formula	space group	case	method	remark	result
ordered ZrSe₀.₅S₀.₅	Imma, No. 74	-	vdW-DF3-opt1	-	density of states within about 0.4 eV of the Fermi level 0.622 states/eV per atom
SrPd₂Pt₂Ag	Imm2, No. 44	-	WC	-	density of states within about 0.4 eV of the Fermi level 0.607 states/eV per atom
Ta2NbV3Mn6	Cmmm	+3% biaxial strain in the (010) plane	HSE12	-	density of states within about 0.4 eV of the Fermi level 0.179 states/eV per atom; energy relative to the unstrained cell 32.60 meV/atom; mean in-plane stress, positive in tension 13.05 GPa
CoSi	Pnma, No. 62	-	LDA	-	density of states within about 0.4 eV of the Fermi level 0.544 states/eV per atom
Sc₂Ta₃TiFe₆	I4mm, No. 107	-	r²SCAN+rVV10	-	density of states within about 0.4 eV of the Fermi level 0.489 states/eV per atom; spin polarisation near the Fermi level 48.13 %; largest spin moment on one atom 1.166 μB; energy of mixing from ScTi2Fe3 and ScTa2Fe3 in the P4/mmm structure -7.787 meV/atom
Ti₆HfNb₂In₃	Cmmm, No. 65	+2.4% biaxial strain in the (001) plane	HSE06	-	density of states within about 0.4 eV of the Fermi level 0.770 states/eV per atom; energy relative to the unstrained cell 10.99 meV/atom; mean in-plane stress, positive in tension 3.532 GPa
La₂AsTe	C2/m, No. 12	-	SCAN	-	density of states within about 0.4 eV of the Fermi level 0.419 states/eV per atom
Ta₂W₂Ti	P1̄, No. 2	-	PBEsol	-	density of states within about 0.4 eV of the Fermi level 1.054 states/eV per atom; highest zone-centre vibration of the computed cell 262.4 cm⁻¹
HfV₂N₃	P6̄m2, No. 187	-	r2SCAN	-	density of states within about 0.4 eV of the Fermi level 0.393 states/eV per atom
ordered SrAg₄Zn₀.₅Hg₀.₅	P6̄m2, No. 187	-	BLYP	-	density of states within about 0.4 eV of the Fermi level 0.401 states/eV per atom
CoGe2	Cmce	+1.5% biaxial strain in the (001) plane	WC	-	density of states within about 0.4 eV of the Fermi level 0.478 states/eV per atom
YCuO₃	R3̄c, No. 167	-	LDA	-	density of states within about 0.4 eV of the Fermi level 0.261 states/eV per atom
Ta₃W₂Mo	Cmmm, No. 65	-	r²SCAN+SOC	-	density of states within about 0.4 eV of the Fermi level 0.659 states/eV per atom; energy of mixing from W5Mo and Ta5Mo in the Cmmm structure -117.6 meV/atom
Co₉Ni₂Ir	P6̄2m, No. 189	-	SOGGA11	-	density of states within about 0.4 eV of the Fermi level 1.241 states/eV per atom; spin polarisation near the Fermi level -40.71 %; largest spin moment on one atom 1.697 μB; energy of mixing from Co3Ni and Co3Ir in the P-6m2 structure -13.59 meV/atom
SnC₃Si₆	Cm, No. 8	-	PBEsol	-	density of states within about 0.4 eV of the Fermi level 0.119 states/eV per atom; shear modulus (Hill average) 79.01 GPa; Young's modulus (Hill average) 196.8 GPa; highest zone-centre vibration of the computed cell 882.3 cm⁻¹; Poisson's ratio (Hill average) 0.246; longitudinal speed of sound in a polycrystal 8.091 km/s
Ti8PbGe3	Imm2	-	LDA	-	density of states within about 0.4 eV of the Fermi level 0.905 states/eV per atom
ordered Zr₁.₅Ti₀.₅PbO₂	Amm2, No. 38	-	PBEsol	-	density of states within about 0.4 eV of the Fermi level 0.543 states/eV per atom; spin polarisation near the Fermi level 15.26 %; largest spin moment on one atom 0.470 μB
Ba₂Ca₆ZnAg₃	I4mm, No. 107	-	PBEsol	-	density of states within about 0.4 eV of the Fermi level 0.859 states/eV per atom; shear modulus (Hill average) 12.96 GPa; Young's modulus (Hill average) 33.00 GPa; highest zone-centre vibration of the computed cell 180.7 cm⁻¹; energy of mixing from BaCa3Zn2 and BaCa3Ag2 in the P4mm structure 2.403 meV/atom; Poisson's ratio (Hill average) 0.273
HfIn2	P4/mmm	-	HSE03	-	density of states within about 0.4 eV of the Fermi level 0.582 states/eV per atom
HfTaNbC₃	P3̄m1, No. 164	-	PBEsol	-	density of states within about 0.4 eV of the Fermi level 0.301 states/eV per atom; shear modulus (Hill average) 223.1 GPa; Young's modulus (Hill average) 537.7 GPa; elastic constant C11 591.3 GPa; elastic constant C12 141.1 GPa; elastic constant C13 180.2 GPa
BaCaMg6La4	I4/mmm	-	LDA	-	density of states within about 0.4 eV of the Fermi level 1.021 states/eV per atom
MgMnPt₂	Cmmm, No. 65	-	HSE06	-	density of states within about 0.4 eV of the Fermi level 0.195 states/eV per atom; spin polarisation near the Fermi level -10.37 %; largest spin moment on one atom 4.404 μB
CaLa₂Zn	P4/mmm, No. 123	-	r2SCAN	-	density of states within about 0.4 eV of the Fermi level 1.149 states/eV per atom
TiMoSi₄C₆	Pmm2, No. 25	-	SCAN	-	density of states within about 0.4 eV of the Fermi level 0.224 states/eV per atom
ordered BaMg₀.₅Cd₁.₅Ge₂	C222, No. 21	-	PBEsol	-	density of states within about 0.4 eV of the Fermi level 0.341 states/eV per atom; shear modulus (Hill average) 27.04 GPa; Young's modulus (Hill average) 69.21 GPa; highest zone-centre vibration of the computed cell 239.0 cm⁻¹; energy of mixing from BaMg2Ge2 and BaCd2Ge2 in the I4/mmm structure -6.635 meV/atom; Poisson's ratio (Hill average) 0.280
InGa₂Te₂	Cm, No. 8	-	LDA	-	density of states within about 0.4 eV of the Fermi level 0.323 states/eV per atom; energy of mixing from In3Te2 and Ga3Te2 in the R-3m structure 4.069 meV/atom
Ni₉CdIn₂	P3̄m1, No. 164	on the lattice of Pt9CdIn2	LDA	-	density of states within about 0.4 eV of the Fermi level 1.752 states/eV per atom; spin polarisation near the Fermi level -40.56 %; largest spin moment on one atom 0.353 μB
Ba₄PdP	P2/m, No. 10	-	r²SCAN+SOC	-	density of states within about 0.4 eV of the Fermi level 0.681 states/eV per atom
CrRu	Pm3̄m, No. 221	-	BLYP	-	density of states within about 0.4 eV of the Fermi level 1.515 states/eV per atom; spin polarisation near the Fermi level 74.78 %; largest spin moment on one atom 2.037 μB
ordered Ta₁.₇₅Nb₀.₂₅Pt	I4mm, No. 107	-	r2SCAN	-	density of states within about 0.4 eV of the Fermi level 0.745 states/eV per atom; highest zone-centre vibration of the computed cell 220.0 cm⁻¹; energy of mixing from Nb2Pt and Ta2Pt in the P4/nmm structure -4.675 meV/atom
ordered LaSn₁.₅Si₀.₅Sb	Fmmm, No. 69	-	PBEsol	doubtful	density of states within about 0.4 eV of the Fermi level 0.610 states/eV per atom
CaLaRu₄P₄	Cmmm, No. 65	-	r²SCAN+SOC	-	density of states within about 0.4 eV of the Fermi level 0.374 states/eV per atom; energy of mixing from CaRu2P2 and LaRu2P2 in the I4/mmm structure 6.411 meV/atom